* isolated slab with 5 metal-atom layers built from bulk ferroelectric Pca21 Hf0.5Zr0.5O2 in the (111) orientation, polar axis c, Hf and Zr in alternate planes, with 1 × (Cl⁻ added on the positive face and H⁺ added on the negative face) per 45 Å² cell: one-shot HSE06 on r²SCAN+rVV10 orbitals and geometries (remark: not checked against measurements; sensitive to the arrangement of H; the k-mesh can miss a band edge) depth of the bulk conduction band minimum below the vacuum level of the positive polar face 2.84 eV, E_vac − E_CBM(bulk) at the negative polar face 1.41 eV
* isolated slab with 8 metal-atom layers built from bulk ferroelectric Pca21 ZrO2 in the (110) orientation, polar axis c, with 3 × (O added as a peroxide) on each face per 37 Å² cell: one-shot HSE06 on r²SCAN+rVV10 orbitals and geometries (remark: not checked against measurements; the k-mesh can miss a band edge) average bulk-based EA of the two surfaces 3.22 eV
* a free-standing (101) film of 8 cation layers cut from polar orthorhombic (Pca21) HfO2, polar axis c, with 3 NH3 taken up on each face per 36 Å² cell: r²SCAN+rVV10 (remark: not checked against measurements; it may have no barrier to the lower form; some molecules are loosely bound and turn easily; sensitive to the arrangement of H; only metastable; the k-mesh can miss a band edge) depth of the bulk conduction band minimum below the vacuum level of the positive polar face -0.72 eV, E_vac − E_CBM(bulk) at the negative polar face 1.78 eV